DFT results

Crystal, Symmetry, Functional, Energy spacing of the two uppermost valence bands [eV]
C10H8ClN3O4, P-1, r²SCAN+rVV10, 0.07
Sr4AsNTe, Cmcm, r²SCAN+rVV10, 0.00
C₉H₈N₂S₅, "P-1, no. 2", r²SCAN+rVV10, 0.03
RbPtPaSe3, Cmcm, r²SCAN+rVV10, 0.03
Hf₂NiRuSb₂, "I-42d, no. 122", DFT (r2SCAN), 0.12
C₄H₄BaO₆, "P2₁2₁2₁, no. 19", r²SCAN+rVV10, 0.00
Na₂Si₂S₅, "Cmcm, no. 63", DFT (r2SCAN), 0.00
CdZn₄O₅, "I-4m2, no. 119", DFT (r2SCAN), 0.00